DFT results

Sn2AsPCl2 in Pm, isolated sheet, 1 layer
functional: rVV10
calculated E_g (direct): 1.294 eV